Calculated properties

HSE06 on r²SCAN geometries gives an O atom (neighbours Ga at 1.88 Å (which has 4 O), In at 2.07 Å (5 O), Ga at 2.14 Å (5 O), In at 2.42 Å (4 O); 3.25 Å from the defect) at an O vacancy (charge +1; the missing O was bonded to 1 In, 1 Ga and 1 Zn; nearest metals Zn at 1.9 Å, In at 2.1 Å, Ga at 2.1 Å, Ga at 3.1 Å and Zn at 3.7 Å) in amorphous InGaZnO4 of low density (4.75 g/cm³) (remark: not checked against measurements; a learned potential made the glass; this form is never the stable one in HSE06) an isotropic ¹⁷O hyperfine coupling of -40.3 MHz, a principal ¹⁷O hyperfine value (smallest in size) of -32.7 MHz, a principal ¹⁷O hyperfine value (middle in size) of -32.9 MHz and a principal ¹⁷O hyperfine value (largest in size) of -55.4 MHz.